Computed values

1. CsCdH<sub>3</sub> (cesium cadmium hydride) (Pm-3m): r2SCAN DOS within ~0.2 eV of E<sub>F</sub> 0.052 states/eV per atom
2. K (Im-3m): PBEsol DOS within ~0.2 eV of E<sub>F</sub> 0.735 states/eV per atom, Fermi velocity averaged over the Fermi surface 8.368 10⁵ m/s, direction-averaged Drude plasma frequency 4.232 eV, ρ × λ (directional average) 21.74 10⁻¹⁶ Ω m²; vs experiment: plasma energy = 3.72 eV (bcc, optical)